Simulation summary

Compound; Case; Method; Remark; ΔH_298 with respect to the isolated reactants [kJ/mol]
complex of NbH2Cl3 with AlH2Cl formed when NbHCl4 and AlH3 exchange ligands in the gas phase; multiplicity = 1; PBE0-D3(BJ)//ωB97X-D3(BJ); not checked against measurements; -165.5
reactant complex of the gas-phase ligand exchange SiH2I2 + Al(N(CH3)2)3 → SiHI2N(CH3)2 + AlH(N(CH3)2)2; multiplicity = 1; r2SCAN-D4//ωB97X-D3(BJ); not checked against measurements; -41.1